Sr3Al2O6 (R32) by an optimally tuned hybrid (PBE-based, with a spin-orbit correction) → calculated excess of the least direct gap over the band gap, by the optimally tuned hybrid 0.06 eV
CaBeO2 (P3_121) by an optimally tuned hybrid (PBE-based) → calculated excess of the least direct gap over the band gap, by the optimally tuned hybrid 0.20 eV, tuned share of exact exchange at short range 32.3 %, spread of the Wannier function that it's tuned on 1.03 Å²
Li2HfSe2S (Immm) by an optimally tuned hybrid (PBE-based, with a spin-orbit correction) → calculated excess of the least direct gap over the band gap, by the optimally tuned hybrid 0.49 eV
SiS4O14 (P2_1/c) by an optimally tuned hybrid (PBE-based) → calculated excess of the least direct gap over the band gap, by the optimally tuned hybrid 0.00 eV, tuned share of exact exchange at short range 39.3 %, spread of the Wannier function that it's tuned on 1.19 Å²
CaSiP2 (P4_12_12) by an optimally tuned hybrid (PBE-based) → calculated excess of the least direct gap over the band gap, by the optimally tuned hybrid 0.00 eV, tuned share of exact exchange at short range 24.5 %, spread of the Wannier function that it's tuned on 2.97 Å²
BaSn3S4 (Cm) by an optimally tuned hybrid (PBE-based, with a spin-orbit correction) → calculated excess of the least direct gap over the band gap, by the optimally tuned hybrid 0.03 eV
Y6MgSi2S14 (P3) by an optimally tuned hybrid (PBE-based, with a spin-orbit correction) → calculated excess of the least direct gap over the band gap, by the optimally tuned hybrid 0.11 eV
SrAgP (P6_3/mmc) by an optimally tuned hybrid (PBE-based, with a spin-orbit correction) → calculated excess of the least direct gap over the band gap, by the optimally tuned hybrid 0.00 eV
stannite Ag2ZnGeS4 by an optimally tuned hybrid (PBE-based, with a spin-orbit correction) → calculated excess of the least direct gap over the band gap, by the optimally tuned hybrid 0.00 eV
Sb2Se2S (Pnma) by an optimally tuned hybrid (PBE-based, with a spin-orbit correction) → calculated excess of the least direct gap over the band gap, by the optimally tuned hybrid 0.12 eV
TlSbSeS (P-1) by an optimally tuned hybrid (PBE-based, with a spin-orbit correction) → calculated excess of the least direct gap over the band gap, by the optimally tuned hybrid 0.20 eV
3R-MoS2 (R3m) by an optimally tuned hybrid (PBE-based, with a spin-orbit correction) → calculated excess of the least direct gap over the band gap, by the optimally tuned hybrid 0.64 eV
Ag2Ti4O9 (C2/m) by an optimally tuned hybrid (PBE-based, with a spin-orbit correction) → calculated excess of the least direct gap over the band gap, by the optimally tuned hybrid 0.02 eV
HfGeO4 (I4_1/amd) by an optimally tuned hybrid (PBE-based, with a spin-orbit correction) → calculated excess of the least direct gap over the band gap, by the optimally tuned hybrid 0.00 eV
CuIn2S3I (Cm) by an optimally tuned hybrid (PBE-based, with a spin-orbit correction) → calculated excess of the least direct gap over the band gap, by the optimally tuned hybrid 0.00 eV
Cs2SnAs2 (Ibam) by an optimally tuned hybrid (PBE-based, with a spin-orbit correction) → calculated excess of the least direct gap over the band gap, by the optimally tuned hybrid 0.31 eV